Simulation summary

When bis(cyclopentadienyl)ruthenium adsorbed on a full inhibitor layer of bis(dimethylamino)dimethylsilane (bound by SiMe2(NMe2)2 + H* → SiC4H12N* + C2H7N; 2.1 per nm²) on amorphous SiO2 with 4.1 OH per nm² (1.45 nm² cell) is calculated with optB88-vdW//r2SCAN+rVV10 (remark: not checked against measurements; one patch of a glass that a learned potential made; the slab has a lower form), the E_ads of the molecule (negative = bound) is -0.98 eV.